First-principles data

| Compound | Symmetry | Functional | Result |
|---|---|---|---|
| Cu2Pd6Mg | P4_2/mnm, tetragonal | DFT-r2SCAN | surface energy γ of the lowest-energy face in its most stable termination 1.47 J/m2 |
| Sc4SiTe3 | P2/c, monoclinic | DFT-r2SCAN | surface energy γ of the lowest-energy face in its most stable termination 0.53 J/m2; work function of the most stable termination of the lowest-energy surface 3.53 eV |
| PdMgLaSi2 | I-4m2, tetragonal | DFT-r2SCAN | surface energy γ of the lowest-energy face in its most stable termination 1.14 J/m2 |
| beta-Al9Mn3Si | - | DFT-r2SCAN | surface energy γ of the lowest-energy face in its most stable termination 1.36 J/m2 |
| InZr2N MAX phase | - | r2SCAN+rVV10 | surface energy γ of the lowest-energy face in its most stable termination 1.72 J/m2; work function of the most stable termination of the lowest-energy surface 3.76 eV |
| Mo3Te4 | R-3 | DFT-r2SCAN | surface energy γ of the lowest-energy face in its most stable termination 0.27 J/m2; work function of the most stable termination of the lowest-energy surface 5.07 eV |
| UMg2Rh5 | I4/mmm | DFT-r2SCAN | surface energy γ of the lowest-energy face in its most stable termination 1.29 J/m2; work function of the most stable termination of the lowest-energy surface 3.13 eV |
| BiSc2S | R-3m, rhombohedral | DFT-r2SCAN | surface energy γ of the lowest-energy face in its most stable termination 0.46 J/m2; work function of the most stable termination of the lowest-energy surface 3.61 eV |
| Zr5Sb3S | P6_3/mcm, hexagonal | r2SCAN+rVV10 | surface energy γ of the lowest-energy face in its most stable termination 0.78 J/m2; work function of the most stable termination of the lowest-energy surface 4.43 eV |
| Sc3TaN4 | P63/mmc | DFT-r2SCAN | surface energy γ of the lowest-energy face in its most stable termination 2.03 J/m2; work function of the most stable termination of the lowest-energy surface 2.92 eV |
| Au3Pd6Te | P2_1/m, monoclinic | DFT-r2SCAN | surface energy γ of the lowest-energy face in its most stable termination 0.77 J/m2; work function of the most stable termination of the lowest-energy surface 4.91 eV |
| ZrHf | P-6m2, hexagonal | DFT-r2SCAN | surface energy γ of the lowest-energy face in its most stable termination 1.77 J/m2; work function of the most stable termination of the lowest-energy surface 4.36 eV |
| LaNi3 | R-3m | DFT-r2SCAN | surface energy γ of the lowest-energy face in its most stable termination 0.87 J/m2; work function of the most stable termination of the lowest-energy surface 2.30 eV |
| FeCo7 | Fm-3m | r2SCAN+rVV10 | surface energy γ of the lowest-energy face in its most stable termination 2.72 J/m2; work function of the most stable termination of the lowest-energy surface 5.16 eV |
| TaScC2 | R-3m, rhombohedral | DFT-r2SCAN | surface energy γ of the lowest-energy face in its most stable termination 1.63 J/m2; work function of the most stable termination of the lowest-energy surface 4.14 eV |
| ScCu3O6 | Cmmm, orthorhombic | DFT-r2SCAN | surface energy γ of the lowest-energy face in its most stable termination 0.87 J/m2 |
| Ti3ON | R3c, rhombohedral | DFT-r2SCAN | surface energy γ of the lowest-energy face in its most stable termination 1.90 J/m2 |
| La3O3Se | R-3, rhombohedral | r2SCAN+rVV10 | surface energy γ of the lowest-energy face in its most stable termination 0.69 J/m2 |
| GaZrGe | Cmcm, orthorhombic | DFT-r2SCAN | surface energy γ of the lowest-energy face in its most stable termination 1.13 J/m2; work function of the most stable termination of the lowest-energy surface 4.02 eV |
| SnGaZnSb3 | Imm2, orthorhombic | r2SCAN+rVV10 | surface energy γ of the lowest-energy face in its most stable termination 0.58 J/m2; work function of the most stable termination of the lowest-energy surface 4.88 eV |
| ZnRhSr2 | P2_1/m, monoclinic | DFT-r2SCAN | surface energy γ of the lowest-energy face in its most stable termination 0.33 J/m2; work function of the most stable termination of the lowest-energy surface 2.21 eV |
| Sc4C2Se | Cmcm, orthorhombic | DFT-r2SCAN | surface energy γ of the lowest-energy face in its most stable termination 0.88 J/m2; work function of the most stable termination of the lowest-energy surface 2.86 eV |
| ScNbSi | P4/nmm | DFT-r2SCAN | surface energy γ of the lowest-energy face in its most stable termination 1.17 J/m2; work function of the most stable termination of the lowest-energy surface 2.71 eV |
| IrNiHf4 | I422, tetragonal | DFT-r2SCAN | surface energy γ of the lowest-energy face in its most stable termination 1.99 J/m2; work function of the most stable termination of the lowest-energy surface 3.37 eV |
| Ta3C2 | P-3m1, trigonal | DFT-r2SCAN | surface energy γ of the lowest-energy face in its most stable termination 2.47 J/m2; work function of the most stable termination of the lowest-energy surface 4.84 eV |
| Zr4ScN5 | I4/m, tetragonal | DFT-r2SCAN | surface energy γ of the lowest-energy face in its most stable termination 1.59 J/m2; work function of the most stable termination of the lowest-energy surface 2.01 eV |
| C49 HfSi2 | Cmcm | DFT-r2SCAN | surface energy γ of the lowest-energy face in its most stable termination 1.42 J/m2; work function of the most stable termination of the lowest-energy surface 4.83 eV |
| BiRh3Mg2 | P-3m1, trigonal | DFT-r2SCAN | surface energy γ of the lowest-energy face in its most stable termination 0.86 J/m2; work function of the most stable termination of the lowest-energy surface 4.18 eV |
| Mn2B3 | Cmcm, orthorhombic | DFT-r2SCAN | surface energy γ of the lowest-energy face in its most stable termination 1.93 J/m2; work function of the most stable termination of the lowest-energy surface 4.78 eV |
| Sn5SbTe4 | I4/mmm, tetragonal | r2SCAN+rVV10 | surface energy γ of the lowest-energy face in its most stable termination 0.33 J/m2; work function of the most stable termination of the lowest-energy surface 4.46 eV |
| HfScB4 | Pmmm, orthorhombic | DFT-r2SCAN | surface energy γ of the lowest-energy face in its most stable termination 2.85 J/m2 |
| HfMnGe | Pnma | DFT-r2SCAN | surface energy γ of the lowest-energy face in its most stable termination 1.66 J/m2 |